Compound; Case; Functional; Remark; Result
am-Al2O3 with a surface OH concentration of 7.2 per nm²; "C atom (bonded to 3 H and C; one of 3 alike) of intact adsorbed GaEt3, adsorbate coverage of 0.90 per nm²"; r²SCAN on r²SCAN+rVV10 geometries; "one small patch, and a learned potential made the glass; the surface is metastable, as it has a lower form"; "initial-state Bader charge of C (no core hole) -0.02 e; atoms-in-molecules (AIM) charge on C with the core vacancy present and its charge counted -1.09 e; adsorbate Bader electron gain in the core-hole state (overstates charge transfer) 0.09; range of initial-state C 1s core-level shifts among like atoms (max − min) 0.14 eV"
am-InGaZnO4 with a surface OH concentration of 6.9 per nm²; "C atom (in C5H8InO3; bonded to 3 H and C; one of 2 alike) of the adsorbed product of the step O-In(acac)2* + H2O → O-In(OH)(acac)* + Hacac (earlier: In(acac)3 binds at O-H and loses acac as Hacac), adsorbate coverage of 0.86 per nm²"; r²SCAN on r²SCAN+rVV10 geometries; "one small patch, and a learned potential made the glass; the surface is metastable, as it has a lower form; the product may have lower forms"; "initial-state Bader charge of C (no core hole) -0.03 e; atoms-in-molecules (AIM) charge on C with the core vacancy present and its charge counted -1.13 e; adsorbate Bader electron gain in the core-hole state (overstates charge transfer) 0.10"
pristine tungsten (110) substrate; "C atom (bonded to H and 2 C, and to W of the surface; C-C 1.43 to 1.47 Å, C-surface W 2.20 Å; one of 3 alike) of intact adsorbed benzene, adsorbate coverage of 0.88 per nm²"; r²SCAN on r²SCAN+rVV10 geometries; -; "initial-state Bader charge of C (no core hole) -0.20 e; atoms-in-molecules (AIM) charge on C with the core vacancy present and its charge counted -1.29 e; adsorbate Bader electron gain in the core-hole state (overstates charge transfer) 0.85"
α-cristobalite SiO2(101) with 4.9 single silanols per nm²; "C atom (in C5MoO5; bonded to O and Mo; C-O 1.15 Å, C-Mo 2.04 Å; one of 4 alike) of the adsorbed product of the step Mo(CO)6 → Mo(CO)5* + CO, coverage 0.61 per nm²"; r²SCAN on r²SCAN+rVV10 geometries; the product may have lower forms; "initial-state Bader charge of C (no core hole) 0.87 e; atoms-in-molecules (AIM) charge on C with the core vacancy present and its charge counted 0.33 e; adsorbate Bader electron gain in the core-hole state (overstates charge transfer) 0.08"
hydroxylated monoclinic HfO2(-111), with 2.3 terminal OH and 2.3 bridging OH per nm²; "C atom (bonded to O and Ru; one of 3 alike) of intact adsorbed tricarbonyl(1,3-cyclohexadiene)ruthenium, coverage 0.76 per nm²"; r²SCAN on r²SCAN+rVV10 geometries; less sure, as electrons probably drifted into a level that the hole pulls down; "atoms-in-molecules (AIM) charge on C with the core vacancy present and its charge counted 0.44 e; adsorbate Bader electron gain in the core-hole state (overstates charge transfer) 0.13"
bare Rh(111); "C atom (bonded to 3 H and Si; C-Si 1.89 Å) of intact adsorbed SiMe4, coverage 1.01 per nm²"; r²SCAN on r²SCAN+rVV10 geometries; -; "initial-state Bader charge of C (no core hole) -0.72 e; atoms-in-molecules (AIM) charge on C with the core vacancy present and its charge counted -1.44 e; adsorbate Bader electron gain in the core-hole state (overstates charge transfer) 0.36"
Si(100)-(2×1), with one OH and one H on each dimer, and every OH on the same side of the row; "C atom (in C6H16HfN2; bonded to 3 H and N; one of 2 alike) of the adsorbed product of the step O-H* + O-Hf(NEtMe)3* → (O)2Hf(NEtMe)2* + HNEtMe (earlier: Hf(NEtMe)4 binds at O-H and loses NEtMe as HNEtMe), coverage 0.85 per nm²"; r²SCAN on r²SCAN+rVV10 geometries; the product may have lower forms; "initial-state Bader charge of C (no core hole) 0.42 e; atoms-in-molecules (AIM) charge on C with the core vacancy present and its charge counted -0.75 e; adsorbate Bader electron gain in the core-hole state (overstates charge transfer) 0.14; range of initial-state C 1s core-level shifts among like atoms (max − min) 0.20 eV"
pristine molybdenum (110) substrate; "C atom (in C4H10Ga; bonded to 2 H, C and Ga) of reacted GaEt3 (split into C4H10Ga (on Mo) and C2H5 (on Mo)), adsorbate coverage of 0.89 per nm²"; r²SCAN on r²SCAN+rVV10 geometries; other products may be lower; "initial-state Bader charge of C (no core hole) -0.30 e; atoms-in-molecules (AIM) charge on C with the core vacancy present and its charge counted -1.13 e; adsorbate Bader electron gain in the core-hole state (overstates charge transfer) 0.73"